First-principles data

transition-state theory on rev-vdW-DF2//r²SCAN+rVV10 predicts that Mo(C6H6)2 adsorbed on a full inhibitor layer of aniline (bound by aniline → C6H6N* + ½ H2; 2.0 per nm²), less one molecule per cell, on clean tungsten (110) surface (A = 1.48 nm², P = 10 Pa) (remark: not checked against measurements; a structure isn't fully relaxed; with estimated vibrations) has a log10 θ_eq of the intact molecule at 250 °C, neglecting reactions of 0.0.

r²SCAN+rVV10 predicts that a free-standing (011) slab of polar orthorhombic (Pca21) ZrO2 with 8 cation layers (polar axis along c, bare slab, optimized in-plane lattice constants, areas and face labels from the as-cut cell and its polarization) (remark: not checked against measurements; the film left that phase as it relaxed, and what it became depends on the search) has a bond length averaged over cation layer 7 counting inward from the face toward which the polarization points of 2.145 Å and a bond length averaged over cation layer 8 counting inward from the face toward which the polarization points of 2.116 Å.

ωB97M-V/SMD//B3LYP-D4 with no outer waters gives [NbF6]⁻ dissolved in water (octahedral, spin multiplicity 1) a partial charge on Nb from IAO population analysis of 2.18 e and an IAO charge per coordinated F (avg.) of -0.53 e.

HISS predicts that a Si dangling bond (backed by three O) near the interface of nitrided SiO2 on Si0.75Ge0.25(110) strained to Si (6.1 Å into the amorphous SiO2 from interface 1, total charge 0, reaction: Si• + H2 → Si-H + H) (remark: one path at one site in one model; the same calculation in HSE06 missed its lab check) has an initial-state energy relative to the isolated neutral dangling bond and gas-phase H2 of 0.02 eV, a transition-state energy relative to the isolated neutral dangling bond and gas-phase H2 of 0.48 eV, a relative energy of the final state (zero: separated neutral dangling bond and H2 gas molecule) of 0.27 eV and an E(separated products) − E(separated reactants) of 0.24 eV.

r²SCAN gives an O atom (bonded to 2 Ga and 2 Zn; 2.72 Å from the defect) at an O vacancy holding one H (charge +1; as H on metal; the missing O was bonded to 3 Ga; nearest metals Ga at 1.7 Å, Ga at 2.0 Å, Ga at 2.7 Å, Zn at 3.2 Å and Zn at 3.2 Å) in amorphous oxide of Ga and Zn in the atomic ratio 1:1 (remark: such values missed their lab check; a learned potential made the glass) a C_Q(¹⁷O) of 2.05 MHz and a quadrupolar asymmetry parameter η_Q of 0.55.

PBE0-D3(BJ)//ωB97X-D3(BJ) predicts that the gas-phase dissociative ionization e⁻ + Se(NHMe)2 → Se(NHMe) + NHMe⁺ (rearranged) + 2 e⁻ (remark: not checked against measurements) has a reaction threshold energy from thermochemistry at 0 K of 8.11 eV.

r²SCAN on PBEsol geometries predicts that randomly placed interstitial N atoms in IrAl (space group Pm-3m) (2.8 per 100 lattice sites, begun on the site that a learned potential chose) (remark: the interstitials may not be on their most stable site; many interstitials left their starting site) has a density of states at the Fermi level of 0.16 states/(eV atom).

rev-vdW-DF2 predicts that an adlayer of atomic Cl on Si-terminated TiSi(210) (axes b < c < a) (0.97 nm² cell) (remark: not checked against measurements; at best metastable in rev-vdW-DF2; may be far too high, as forms that rebuild the surface were set aside) has an adsorbate formation energy averaged over the layer, 13.3 nm⁻², with the chemical potential set by Cl2(g) of -1.33 eV.

LAK on r²SCAN geometries gives an O atom (bonded to 2 In and 1 Zn; 3.14 Å from the defect) at an O vacancy holding one H (charge +1; as H on metal; the missing O was bonded to 2 In, 1 Ga and 1 Zn; nearest metals In at 2.0 Å, In at 2.2 Å, Ga at 2.3 Å, Zn at 2.9 Å and Ga at 3.3 Å) in a-In–Ga–Zn–O with cation ratio In:Ga:Zn = 3:1:2 (remark: such values missed their lab check; a learned potential made the glass) a C_Q(¹⁷O) of 3.65 MHz.

HSE06 predicts that regular Al-O bond near the a-Al2O3/a-In3GaZn2O8 interface (0.0 Å into the amorphous Al2O3 from interface 1, total charge 0, reaction: among the atoms of Al-O + H2, a step that breaks In-O, In-O, Zn-O, O-Al, O-Al, Al-O and H-H and forms Ga-H, Ga-O, In-H, Zn-O, Zn-O, O-Al, O-H and Al-O) (remark: one path at one site in one model; a more direct path may be much lower; may include a change elsewhere in the stack; more than one step, with one saddle converged; not checked against measurements) has an activation barrier in the forward direction of 2.45 eV and an activation energy for the reverse reaction, E_a,r of 2.09 eV.

r²SCAN with HSE06 band edges predicts that a Mn_Al center in monoclinic ordered In0.125Al0.875N (space group Cm) (ordered alloy, Wyckoff position 4b, coordinated by 4 N at an average distance of 1.90 Å) (remark: this method missed its lab check on levels) has a no-phonon line energy for hole trapping by the defect in charge state -1 of 2.59 eV, a reorganization energy for hole capture by the q = -1 defect of 0.67 eV, an avg. phonon energy (h⁺ capture at q = -1) of 70 meV, a lower bound on the Huang–Rhys factor S for hole capture in charge state -1 of 9.5, a crossing-point barrier for nonradiative multiphonon hole capture by the center in charge state -1 of 1.38 eV and a spectral width of the emission at T = 300 K (h⁺ capture, initial q = -1) of 0.54 eV.

ωB97M-V//ωB97X-D3(BJ) gives gaseous ZrCl2(dmp) (name: dichloro(3-dimethylaminopropyl)zirconium) (remark: not checked against measurements) an EA (adiabatic) of 0.45 eV.

HSE06 on r²SCAN geometries predicts that an O atom (bonded to 1 Ga and 2 Zn at 1.83 to 1.95 Å) in a-In–Ga–Zn–O with cation ratio In:Ga:Zn = 1:1:2 (sample 1, generated by quenching, no defect introduced) (remark: such values missed their lab check; a learned potential made the glass; the sign means little, as η is near 1) has a C_Q(¹⁷O) of -2.57 MHz.

HSE06 gives orthorhombic BaAu (space group Pnma) (crystal structure from r²SCAN, cell edges b, c, a in order of increasing length) a ρλ along the a axis at constant λ of 30.7 ×10⁻¹⁶ Ω m², a resistivity–mean free path product for transport along b, constant-λ approximation of 21.5 ×10⁻¹⁶ Ω m², a product of bulk resistivity and electron mean free path for current along c, with constant mean free path of 29.4 ×10⁻¹⁶ Ω m² and a ρ·λ (constant-MFP model, with ρ taken as 3/Tr σ) of 26.5 ×10⁻¹⁶ Ω m².

PBEsol on rescaled r²SCAN geometries predicts that the Ta_Cu + H_i defect complex in cubic Cu (space group Fm-3m) (3.21 Å pair in a 108-site cell, 3 host atoms common to both first shells, H–Cu coordination number 6) (remark: not checked against measurements) has a binding energy E_b (positive values indicate an attractive interaction) of -0.141 eV.

r²SCAN-D4//ωB97X-D3(BJ) predicts that gaseous RhI (name: rhodium monoiodide) (remark: the singlet is spin-contaminated, so the true gap is probably about twice this) has an electronic energy of the singlet state with respect to the triplet state of 0.40 eV.